{"compound": "amorphous InGaZnO4 generated with a cooling rate of 270 K/ps", "system": "In atom (bonded to 6 O; 2.61 Å from the defect) at interstitial H (charge +1; as a hydroxyl; nearest metals Zn at 2.5 Å, Ga at 2.6 Å, In at 2.6 Å, Zn at 2.9 Å and In at 3.1 Å)", "method": "DFT (r2SCAN)", "remark": "not checked against measurements; a learned potential made the glass; without the cell's charged background, about 0.2 eV higher per unit of positive charge; with the core hole its sign may differ", "ΔEB(In 1s, initial state) with respect to the pristine-film In average [eV]": -0.40, "initial-state In 1s core-level binding energy shift relative to the same atom in the defect-free structure [eV]": -0.04}